When a single Nb adatom at a B step (with a triangular microfacet) of Ru(0001) is calculated with transition-state theory on PBEsol (remark: the same calculation in r2SCAN+rVV10 missed its lab check on barriers), the rate per path of hopping on the terrace (25 °C) is 8800 s⁻¹, the rate per path of hopping on the terrace (100 °C) is 460000 s⁻¹, the rate per path of hopping on the terrace (250 °C) is 4.1e+07 s⁻¹ and the rate per path of hopping on the terrace (400 °C) is 5e+08 s⁻¹.
We ran transition-state theory on RPBE with r2SCAN+rVV10's prefactor on a single Ti adatom at a close-packed step of Pt(100) (remark: the same calculation in r2SCAN+rVV10 missed its lab check on barriers; the adatom is metastable, as it's lower once it enters or rearranges the surface) and found that its rate per path of hopping on the terrace (25 °C) is 5.4e-10 s⁻¹, its rate per path of hopping on the terrace (100 °C) is 1.3e-05 s⁻¹, its rate per path of hopping on the terrace (250 °C) is 1.4 s⁻¹ and its rate per path of hopping on the terrace (400 °C) is 820 s⁻¹.
When a single Mn adatom at a close-packed step of Ag(100) is calculated with transition-state theory on r2SCAN+rVV10 (remark: this method missed its lab check on barriers), the rate per path of hopping on the terrace (25 °C) is 22000 s⁻¹, the rate per path of hopping on the terrace (100 °C) is 980000 s⁻¹, the rate per path of hopping on the terrace (250 °C) is 7.4e+07 s⁻¹ and the rate per path of hopping on the terrace (400 °C) is 8.1e+08 s⁻¹.
We ran transition-state theory on PBEsol with r2SCAN+rVV10's prefactor on a single Mn adatom at an A step (with a square microfacet) of Al(111) (remark: the same calculation in r2SCAN+rVV10 missed its lab check on barriers; the adatom is metastable, as it's lower once it enters or rearranges the surface; only a scale, as the barrier is under 3 kT) and found that its rate per path of hopping on the terrace (25 °C) is 1.1e+11 s⁻¹, its rate per path of hopping on the terrace (100 °C) is 2e+11 s⁻¹, its rate per path of hopping on the terrace (250 °C) is 4e+11 s⁻¹ and its rate per path of hopping on the terrace (400 °C) is 5.8e+11 s⁻¹.
We ran transition-state theory on r2SCAN+rVV10 with PBEsol's prefactor on a single Au adatom at an A step (with a square microfacet) of Rh(111) (remark: this method missed its lab check on barriers; the slab's magnetism may be an artefact) and found that its rate per path of hopping on the terrace (25 °C) is 6.1e+09 s⁻¹ and its rate per path of hopping on the terrace (100 °C) is 1.7e+10 s⁻¹.
When a single Mg adatom at a triangular-microfacet step edge (B step) on the (111) face of Au is calculated with transition-state theory on RPBE with r2SCAN+rVV10's prefactor (remark: the same calculation in r2SCAN+rVV10 missed its lab check on barriers), the rate per path of hopping on the terrace (25 °C) is 4.2e+10 s⁻¹ and the rate per path of hopping on the terrace (100 °C) is 9.1e+10 s⁻¹.
When a single Bi adatom at an A step (with a square microfacet) of Os(0001) is calculated with transition-state theory on RPBE with r2SCAN+rVV10's prefactor (remark: the same calculation in r2SCAN+rVV10 missed its lab check on barriers; only a scale, as the barrier is under 3 kT), the rate per path of hopping on the terrace (400 °C) is 9.5e+10 s⁻¹.
When a single Sn adatom at a close-packed step of Cu(100) is calculated with transition-state theory on PBEsol with r2SCAN+rVV10's prefactor (remark: the same calculation in r2SCAN+rVV10 missed its lab check on barriers), the rate per path of hopping on the terrace (25 °C) is 16000 s⁻¹, the rate per path of hopping on the terrace (100 °C) is 720000 s⁻¹, the rate per path of hopping on the terrace (250 °C) is 5.3e+07 s⁻¹ and the rate per path of hopping on the terrace (400 °C) is 5.7e+08 s⁻¹.